DFT results

compound  space group  lab value  theory  result
Ba2Zn3In4Ge  P-4m2  -  r2SCAN  per-atom electron population of the occupied Ba(5p) states 6.0; occupied Ba 5p band center relative to the Fermi level -13.76 eV; per-atom electron population of the occupied Zn(3d) states 10; occupied Zn 3d band center relative to the Fermi level -7.40 eV; per-atom electron population of the occupied In(5s) states 1.4; occupied In 5s band center relative to the Fermi level -5.40 eV
VMoO5 (vanadyl molybdate)  Cm, no. 8  VMoO5 (P4/n): optical gap = 0.9 eV (direct allowed plot, lower of two edges, photoacoustic spectroscopy)  HSE06  calculated minimum vertical gap between the valence and conduction bands 1.67 eV